Q: What does HSE06 give for the neutral point defect N_C in Mn2RuC6N6 [P-31m] (30 atoms per supercell)?
A: The average displacement of first-nearest-neighbor atoms away from the defect site is -0.114 angstrom and the max. displacement of host atoms is 0.381 angstrom.

Q: What does r2SCAN give for the neutral point defect Va_Ge (next to 3 Ge and 6 Sc) in Sc3Ge4 [Cmcm] (42 atoms per supercell)?
A: The average displacement of first-nearest-neighbor atoms away from the defect site is -0.155 angstrom and the max. displacement of host atoms is 0.765 angstrom.

Task: estimate the r2SCAN result for the neutral point defect Va_Co in CoAuIn3 [P3m1] (30 atoms per supercell).
Answer: average displacement of first-nearest-neighbor atoms away from the defect site 0.004 angstrom and max. displacement of host atoms 0.086 angstrom

Task: estimate the r2SCAN result for the neutral point defect Va_Fe in Zr4FeCo [I422] (24 atoms per supercell).
Answer: average displacement of first-nearest-neighbor atoms away from the defect site 0.027 angstrom and max. displacement of host atoms 0.035 angstrom

Task: estimate the r2SCAN result for a neutral Al vacancy in CrFe2Al [P4/mmm] (32-atom cell) (remark: doubtful).
Answer: average displacement of first-nearest-neighbor atoms away from the defect site -0.026 angstrom and max. displacement of host atoms 0.068 angstrom

Q: What does r2SCAN give for the neutral point defect Pd_Y (site 1 of 2) in Y3RhPd2InSn2 [Cm] (27 atoms per supercell)?
A: The average displacement of first-nearest-neighbor atoms away from the defect site is -0.089 angstrom and the max. displacement of host atoms is 0.320 angstrom.

Q: What does HSE06 give for a neutral Te vacancy in ZnAl2Se3Te [P1] (35-atom cell)?
A: The average displacement of first-nearest-neighbor atoms away from the defect site is -0.151 angstrom and the max. displacement of host atoms is 0.683 angstrom.

Q: What does r2SCAN give for the neutral point defect Va_Te (site 1 of 2) in ordered Cd0.625Zn0.375S0.75Te0.25 [R3m] (48 atoms per supercell)?
A: The average displacement of first-nearest-neighbor atoms away from the defect site is -0.399 angstrom and the max. displacement of host atoms is 0.710 angstrom.